Computed values

regular As-As bond + O, near the Al2O3/In0.5Ga0.5As(001) interface, As-terminated, d = 1.2 Å into In0.5Ga0.5As, interface 1: upper As-term. In0.5Ga0.5As(001)/Al2O3 | r2SCAN (remark: one site in one model; one charge is only metastable; includes a wider rearrangement of the stack; the same calculation in HSE06 missed its lab check) | energy of the +1/0 transition level relative to the valence-band edge of In0.5Ga0.5As -0.15 eV